Calculated properties

compound; space group; case; method; remark; mean atomic volume [Å3/atom]
full-Heusler TiRu2Si; -; -0.5% uniaxial deformation along [110]; PET-OMat-S (machine-learned potential); -; 13.4
Ge2Si3C2; R3m; at 3 GPa; PBEsol; -; 14.3
Sr3Ca3SeTeS4; C2; -; PET-MAD-S 1.6 (machine-learned potential); -; 27.4
Mn-Fe-Co-Ni compound MnFeCo3Ni3; P4mm; -; PET-OMat-S (machine-learned potential); -; 11.1
Na2Se5; C2/m; -; HSE06; -; 25.3
AgCd2AlSe4 (silver cadmium aluminum selenide); Cm; -; PET-OMat-S (machine-learned potential); -; 27.7
HgInGa4Se8; P-42m; -; BLYP; doubtful: it relaxed to a cell whose proportions differ from the given one's by over 8%; 30.2
Mn3TeO8; P2; -; SevenNet-l3i5 (machine-learned potential); -; 10.9